HfZrO4 (space group Cmmm), Cd on Zr's site / DFT-r2SCAN (remark: this charge state isn't settled) / Cd local moment for q = +1 (PAW sphere): 0.02 μ_B / Cd local moment for q = -1 (PAW sphere): 0.10 μ_B